Compound & Symmetry & Functional & Result \\
\hline
LaPdCuGa & R3m & DFT (r2SCAN) & volume-normalised absorption cross-section of a small spherical particle in water over 400–700 nm 24 μm²/μm³; volume-normalised absorption cross-section of a small spherical particle in water over 700–1350 nm 5.2 μm²/μm³ \\
MgCd2Se3 & Imm2 & r2SCAN+rVV10 & effective mass of holes in the a direction 0.49 mₑ; hole effective mass along the c axis 1.0 mₑ; effective hole mass parallel to b 1.9 mₑ \\
CaIn2 & P63/mmc & DFT (r2SCAN) & occupation n_5s per In atom 1.2; indium 5s band centre (filled states only, Fermi level at zero) -6.29 eV; occupation n_5p per In atom 2.5; indium 5p band centre (filled states only, Fermi level at zero) -2.76 eV \\
Y3MoO7 & C2221 & r2SCAN+U & magnetization M 0.09 μ_B/atom \\